4H-silicon carbide in P63mc, Zn(i), 4H polytype, +2 charge state, free-carrier scattering neglected, directionally averaged by HSE06 (partly with r²SCAN force constants) + T-matrix and Boltzmann transport (remark: the same calculation in r2SCAN missed its lab check on dopants that give free carriers; the defect's scattering is probably a little low; rough, as it's largely extrapolated to long waves) => lattice thermal conductivity κL (300 K, 1e21 defects/cm³) 69.3 W/mK